Compound & Space group & Theory & Result \\
\hline
BaMg$_2$Pt$_2$ & I4/mmm & DFT (r2SCAN) & zz component of the Pt electric-field-gradient tensor in its principal axis system -22.6 ×10²¹ V/m²; EFG asymmetry parameter η at the Pt site 0.00 \\
PtInGa & Pnma & DFT (r2SCAN) & zz component of the Pt electric-field-gradient tensor in its principal axis system -4.64 ×10²¹ V/m²; EFG asymmetry parameter η at the Pt site 0.95 \\
AuSe$_6$Cl$_2$ & P-1 & r²SCAN+rVV10 & zz component of the Au electric-field-gradient tensor in its principal axis system 20.5 ×10²¹ V/m²; EFG asymmetry parameter η at the Au site 0.12; Au quadrupolar coupling constant C$_Q$ (absolute value) 272 MHz; frequency of the uppermost Au NQR line 136 MHz \\
La$_2$NiIrGa & P4/nmm & DFT (r2SCAN) & zz component of the Ir electric-field-gradient tensor in its principal axis system 14.7 ×10²¹ V/m²; EFG asymmetry parameter η at the Ir site 0.00 \\
RhPtZnAl & P4mm & DFT (r2SCAN) & zz component of the Pt electric-field-gradient tensor in its principal axis system -9.58 ×10²¹ V/m²; EFG asymmetry parameter η at the Pt site 0.00 \\
SrAu$_2$InAl & I-4m2 & DFT (r2SCAN) & zz component of the Au electric-field-gradient tensor in its principal axis system -6.91 ×10²¹ V/m²; EFG asymmetry parameter η at the Au site 0.03 \\
Cu$_4$AuAl & C2/m & DFT (r2SCAN) & zz component of the Au electric-field-gradient tensor in its principal axis system 5.19 ×10²¹ V/m²; EFG asymmetry parameter η at the Au site 0.64; Au quadrupolar coupling constant C$_Q$ (absolute value) 68.7 MHz; frequency of the uppermost Au NQR line 36.6 MHz \\
Pt$_2$Cu$_3$ & R-3m & DFT (r2SCAN) & zz component of the Pt electric-field-gradient tensor in its principal axis system 4.02 ×10²¹ V/m²; EFG asymmetry parameter η at the Pt site 0.00 \\
Ta$_2$RhAu & I4/mmm & DFT (r2SCAN) & zz component of the Ta electric-field-gradient tensor in its principal axis system 4.77 ×10²¹ V/m²; Ta quadrupolar coupling constant C$_Q$ (absolute value) 366 MHz; frequency of the uppermost Ta NQR line 78.3 MHz \\
RhIrAsO$_6$ & P-31c & DFT (r2SCAN) & zz component of the Rh electric-field-gradient tensor in its principal axis system -0.38 ×10²¹ V/m²; zz component of the Ir electric-field-gradient tensor in its principal axis system 12.7 ×10²¹ V/m²; EFG asymmetry parameter η at the Ir site 0.00; Ir quadrupolar coupling constant C$_Q$ (absolute value) 250 MHz; frequency of the uppermost Ir NQR line 125 MHz \\
Li2TiTaIr2Ga2 & P-4m2 & DFT (r2SCAN) & zz component of the Ir electric-field-gradient tensor in its principal axis system 3.83 ×10²¹ V/m²; EFG asymmetry parameter η at the Ir site 0.73; Ir quadrupolar coupling constant C$_Q$ (absolute value) 75.6 MHz \\
RbKOsCl6 & P312 & r²SCAN+rVV10 & zz component of the Os electric-field-gradient tensor in its principal axis system -35.7 ×10²¹ V/m²; EFG asymmetry parameter η at the Os site 0.89; Os quadrupolar coupling constant C$_Q$ (absolute value) 742 MHz; frequency of the uppermost Os NQR line 417 MHz \\
Y$_2$PtSi$_3$ & Fmmm & DFT (r2SCAN) & zz component of the Pt electric-field-gradient tensor in its principal axis system 17.4 ×10²¹ V/m²; EFG asymmetry parameter η at the Pt site 0.01 \\
ScPtAlSi & C2/m & DFT (r2SCAN) & zz component of the Pt electric-field-gradient tensor in its principal axis system 13.1 ×10²¹ V/m²; EFG asymmetry parameter η at the Pt site 0.06 \\
triple perovskite NaBa$_3$Ir$_2$O$_9$ & P6$_3$/mmc & DFT (r2SCAN) & zz component of the Ir electric-field-gradient tensor in its principal axis system -14.8 ×10²¹ V/m²; EFG asymmetry parameter η at the Ir site 0.00 \\
La$_6$Sn$_2$Si & Amm2 & DFT (r2SCAN) & zz component of the Sn electric-field-gradient tensor in its principal axis system 3.81 ×10²¹ V/m²; EFG asymmetry parameter η at the Sn site 0.92; zz component of the Si electric-field-gradient tensor in its principal axis system 2.37 ×10²¹ V/m²; EFG asymmetry parameter η at the Si site 0.25 \\
Mg$_2$PtGe & P6$_3$/mmc & DFT (r2SCAN) & zz component of the Pt electric-field-gradient tensor in its principal axis system 9.57 ×10²¹ V/m²; EFG asymmetry parameter η at the Pt site 0.00 \\
Nb$_4$Rh$_5$Ir & P-1 & DFT (r2SCAN) & zz component of the Ir electric-field-gradient tensor in its principal axis system -4.57 ×10²¹ V/m²; EFG asymmetry parameter η at the Ir site 0.81; Ir quadrupolar coupling constant C$_Q$ (absolute value) 90.1 MHz; frequency of the uppermost Ir NQR line 49.8 MHz \\
YPt$_2$In$_5$ & Immm & DFT (r2SCAN) & zz component of the Pt electric-field-gradient tensor in its principal axis system -7.06 ×10²¹ V/m²; EFG asymmetry parameter η at the Pt site 0.86 \\
Ca3Au2In3 & P-62m & DFT (r2SCAN) & zz component of the Au electric-field-gradient tensor in its principal axis system 30.4 ×10²¹ V/m²; EFG asymmetry parameter η at the Au site 0.00 \\
Ir(SO$_4$)$_2$ & C2/m & r²SCAN+rVV10 & zz component of the Ir electric-field-gradient tensor in its principal axis system -29.4 ×10²¹ V/m²; EFG asymmetry parameter η at the Ir site 0.73; Ir quadrupolar coupling constant C$_Q$ (absolute value) 580 MHz; frequency of the uppermost Ir NQR line 315 MHz \\
TiPdCuAu & I-4m2 & DFT (r2SCAN) & zz component of the Au electric-field-gradient tensor in its principal axis system -12.4 ×10²¹ V/m²; EFG asymmetry parameter η at the Au site 0.00; Au quadrupolar coupling constant C$_Q$ (absolute value) 164 MHz; frequency of the uppermost Au NQR line 82.1 MHz \\
La3IrPd & P-1 & DFT (r2SCAN) & zz component of the Ir electric-field-gradient tensor in its principal axis system -39.2 ×10²¹ V/m²; EFG asymmetry parameter η at the Ir site 0.55; Ir quadrupolar coupling constant C$_Q$ (absolute value) 772 MHz; frequency of the uppermost Ir NQR line 405 MHz \\
PtAg$_2$Au$_2$ & P-1 & DFT (r2SCAN) & zz component of the Pt electric-field-gradient tensor in its principal axis system 3.79 ×10²¹ V/m²; EFG asymmetry parameter η at the Pt site 0.56 \\
BiMgIrO$_6$ & P-31c & DFT (r2SCAN) & zz component of the Ir electric-field-gradient tensor in its principal axis system 5.07 ×10²¹ V/m²; EFG asymmetry parameter η at the Ir site 0.00; Ir quadrupolar coupling constant C$_Q$ (absolute value) 100 MHz; frequency of the uppermost Ir NQR line 50.0 MHz \\
LaTiIr & P4/nmm & DFT (r2SCAN) & zz component of the Ir electric-field-gradient tensor in its principal axis system 15.2 ×10²¹ V/m²; EFG asymmetry parameter η at the Ir site 0.00; Ir quadrupolar coupling constant C$_Q$ (absolute value) 301 MHz; frequency of the uppermost Ir NQR line 150 MHz \\
SrPtGa$_2$ & Cmcm & DFT (r2SCAN) & zz component of the Pt electric-field-gradient tensor in its principal axis system -8.32 ×10²¹ V/m²; EFG asymmetry parameter η at the Pt site 0.80 \\
Ba$_2$FeOsO$_6$ & R-3m & r²SCAN+U & zz component of the Fe electric-field-gradient tensor in its principal axis system -0.162 ×10²¹ V/m² \\
HgAsBr & P21/m & r²SCAN+rVV10 & zz component of the Hg electric-field-gradient tensor in its principal axis system -33.6 ×10²¹ V/m²; EFG asymmetry parameter η at the Hg site 0.43; Hg quadrupolar coupling constant C$_Q$ (absolute value) 314 MHz; frequency of the uppermost Hg NQR line 162 MHz \\
Sc$_4$IrZn & F-43m & DFT (r2SCAN) & zz component of the Ir electric-field-gradient tensor in its principal axis system 23.9 ×10²¹ V/m²; EFG asymmetry parameter η at the Ir site 0.00; Ir quadrupolar coupling constant C$_Q$ (absolute value) 472 MHz; frequency of the uppermost Ir NQR line 236 MHz \\
Sb$_2$Te$_3$ & P-3m1 & r²SCAN+rVV10 & zz component of the Sb electric-field-gradient tensor in its principal axis system 0.45 ×10²¹ V/m²; EFG asymmetry parameter η at the Sb site 0.00; Sb quadrupolar coupling constant C$_Q$ (absolute value) 5.85 MHz; frequency of the uppermost Sb NQR line 1.75 MHz \\
LaAu$_2$Zn$_5$ & Immm & DFT (r2SCAN) & zz component of the Au electric-field-gradient tensor in its principal axis system -12.9 ×10²¹ V/m²; EFG asymmetry parameter η at the Au site 0.25 \\